Simulation summary

Within DD-r2SCANH with spin-orbit coupling, Ga2BeSe4 in I-42m, #121 is found to have a computed band gap E_g of 2.56 eV.